We ran MACE-MPA-0 (machine-learned potential) on Ti2Ru3Ga in P-3m1, no. 164 and found that its cell volume per atom is 14.3 Å^3/atom.

When neutral H in an interstitial position in Ba3Nb4O12 in Im-3m, no. 229 (38-atom cell) is calculated with PBEsol (remark: doubtful: the k-mesh, or the interpolation on it, may be too coarse), the DOS near EF (about ±0.4 eV) is 0.198 states/eV per atom.

We ran HISS+SOC on a sheet of Li2TeCl6 in P-31m, no. 162 (2 layers) and found that its CBM effective mass is 1.43 m0.

When a substitutional Zr impurity at the Ta site in Ta2Nb4Si5 in C2/c, no. 15 (1 in 8) is calculated with r²SCAN, the DOS near EF (about ±0.4 eV) is 0.468 states/eV per atom.

We ran LDA on ordered Ta0.75Nb0.25Mo in Im-3m, no. 229 (remark: doubtful: it includes the strain energy of another functional's geometry) and found that its ΔH_mix relative to Ta3Mo5 (Im-3m) and Ta3Nb5 (Im-3m) is -47.90 meV atom⁻¹.

We ran PBEsol+DMFT on Co substituting for Al (11-fold site) in Fe5Al8 in I-43m (1 in 16) and found that its largest lasting magnetic moment of any d shell in the paramagnetic regime is 1.965 μB and its largest instantaneous d-electron local moment is 2.377 μB.

We ran MS-B86bl on As8Se3 in R-3m, no. 166 and found that its DOS near EF (about ±0.4 eV) is 0.105 states/eV per atom.

When Bi substituting for Si (next to 5 Si, 4 Ta and 1 W) in TaWSi4 in C2/m (1 in 24) is calculated with r²SCAN, the DOS near EF (about ±0.4 eV) is 0.231 states/eV per atom.

We ran r²SCAN on the (100) face of Mn2ZrGe2 in I4/mmm, no. 139 (7.5 Å film) and found that its specific surface energy is 1.73 J/m².

We ran LDA on La5Pb3Sb in P63/mcm and found that its DOS near EF (about ±0.4 eV) is 0.857 states/eV per atom.

We ran r²SCAN on a substitutional Ga impurity at the Zn site in Ta2MoZn in P4/mmm, no. 123 (1 in 8) and found that its unit-cell parameter a is 3.278 Å, its cell parameter along the c axis is 6.082 Å, its average distance from the impurity site to the 14 nearest atoms is 2.969 Å and its change in cell volume per atom is 0.140 %.

When Nb15Ru in Pm-3m is calculated with r²SCAN, the unit-cell parameter a is 6.559 Å.

We ran PET-OMat-S (machine-learned potential) on FeNiB in Pnma, no. 62 and found that its bulk modulus is 221 GPa.

When Ta2NbAsP2 in Amm2, no. 38 is calculated with PET-MAD-S 1.6 (machine-learned potential), the GH is 110.8 GPa, the Young's modulus E in the Hill approximation is 273.1 GPa, the VRH Poisson's ratio is 0.232, the aggregate compressional wave velocity VP is 5.635 km/s, the vt (polycrystal) is 3.327 km/s and the ΘD (elastic) is 432.3 K.

We ran r2SCAN+D3(BJ) on the (001) face of Ti2Sn in Cmcm, no. 63 (8.9 Å film) and found that its vacuum work function is 4.23 eV.

We ran LDA on the (001) face of Ca3MgIn in Cmcm, no. 63 (5.4 Å film) and found that its vacuum work function is 3.09 eV.

We ran r2SCAN+rVV10 on the neutral N vacancy (next to 1 Cr and 5 Ti) in Ti2CrCN2 in I4mm, no. 107 (30-atom cell) (remark: not the ground state) and found that its DOS near EF (about ±0.4 eV) is 0.256 states/eV per atom, its DOS spin polarization near EF is -12.62 %, its M_tot per cell is 12.14 μB and its largest atomic spin magnetic moment is 2.365 μB.

When MgSO4 in F-43m, no. 216 is calculated with HSE06, the calculated E_gap is 7.11 eV.

When the neutral Y vacancy (3-fold site) in Y8Ge5S in I-4, no. 82 (28-atom cell) is calculated with mBEEF, the DOS near EF (about ±0.4 eV) is 0.454 states/eV per atom.

We ran r2SCAN+SOC on Y3Cu7Zn2 in C2/m and found that its DOS near EF (about ±0.4 eV) is 0.540 states/eV per atom.

When a substitutional Cd impurity at the Sn site in PdAuSn4 in P4/mmm, no. 123 (25% Cd) is calculated with LDA, the DOS near EF (about ±0.4 eV) is 0.376 states/eV per atom.

When the (100) face of ZnVO3 in Pnma, no. 62 (7.7 Å film) is calculated with r2SCAN+D3(BJ), the calculated E_gap is 0.00 eV.

We ran HSE12s on the (010) face of BaSn2Te3 in P-1, no. 2 (7.0 Å film) and found that its calculated E_gap is 0.75 eV.

When the (100) face of CdZn2STe2 in Imm2, no. 44 (12.6 Å film) is calculated with r²SCAN, the specific surface energy is 0.26 J/m².

When the (100) face of BaMgO2 in P4/nmm, no. 129 (7.8 Å film) is calculated with PBEsol, the valence band maximum below the vacuum level is 4.05 eV.

When HfRu2Ge in Fm-3m is calculated with BLYP (remark: doubtful), the DOS near EF (about ±0.2 eV) is 0.110 states/eV per atom.

We ran HSE12s on Sb substituting for Sn (10-fold site) in In3Au3PdSn2 in P3m1 (1 in 8) and found that its DOS near EF (about ±0.4 eV) is 0.314 states/eV per atom.

When Cr substituting for Fe in BaLa2FeS5 in I4/mcm (1 in 4) is calculated with SevenNet-l3i5 (machine-learned potential), the energy of substitution is -0.10 eV.

We ran HSEsol on the (100) face of CaNiPN in P4/nmm, no. 129 (10.9 Å film) (remark: doubtful: it includes the strain energy of another functional's geometry) and found that its specific surface energy is 1.38 J/m².

We ran LDA on Pb substituting for Ga (site 1 of 2) in MnGa2S4 in I-4 (1 in 10) (remark: doubtful: it includes the strain energy of another functional's geometry) and found that its energy of substitution is 1.67 eV.

When a substitutional Si impurity at the Ge site in clinopyroxene MgGeO3 (1 in 8) is calculated with r2SCAN+D3(BJ) (remark: doubtful: the cell isn't fully relaxed), the energy of substitution is -3.49 eV.

We ran HSE06 on neutral H in an interstitial position in MnFeAl12 in Amm2, no. 38 (28-atom cell) and found that its DOS near EF (about ±0.4 eV) is 0.230 states/eV per atom.